B2 AuZn (Pm3̄m, cubic), +0.5% [111] uniaxial strain
functional: DFT (PBEsol)
remark: without LO-TO splitting
top zone-centre optical mode: 145 cm⁻¹

CsCl-type CuY
functional: DFT (PBEsol)
ρ: 6.286 g/cm^3
mean nearest-neighbor separation: 2.968 Å
lattice parameter a: 3.428 Å
mean bond length between the Cu site and its 8 nearest neighbours: 2.968 Å
observed: a = 3.476 Å (CsCl type, 298 K)